First-principles data

CaO2 (space group Pnma) by HSE06 → calculated bandgap energy 5.01 eV
CuO (cupric oxide) (space group I4/mmm, #139) by PBE → magnetization M 0.00 μB per atom
Li2FeO3 (space group Cmc21, #36) by r2SCAN → E_form -1.77 eV per atom
WN (space group R-3m) by PBE → E_form -0.03 eV per atom [expt.: WN (δ, WC-type, P-6m2): formation enthalpy = -24.5 kJ/mol (298 K)]
Rb2PuCl5 (space group Pnma, #62) by r2SCAN+rVV10 (remark: the magnetic order is undecided) → max. atomic moment 4.72 μ_B, magnetization 0.25 T, magnetic energy difference ΔE = E_other − E_FM (lowest-energy other order) 0.0 meV per magnetic atom
pyrochlore Lu2Mn2O7 by r2SCAN+U → volume 10.7 A^3/atom
Cs3Sr2Cl7 (space group I4/mmm) by DD-r2SCANH with spin-orbit coupling → difference between the lowest direct and fundamental band gaps (E_dir − E_g) in DD-r2SCANH 0.08 eV
Y2Pt2In (space group P4/mbm, #127) by r2SCAN → calculated bandgap energy 0.00 eV